Simulation summary

LDA gives the Ni-Ag-Cu compound NiAgCu2 [P4/mmm, #123] a V/N of 11.9 A^3/atom.
SevenNet-0 (machine-learned potential) gives scandium titanium nitride (Sc3TiN4) [Pm-3m, #221] a V/N of 11.0 A^3/atom.